PtS<sub>2</sub>(001) surface (#227), 12.5 Å thin film; DFT-HSE06; calculated E<sub>g</sub>^dir: 0.940 eV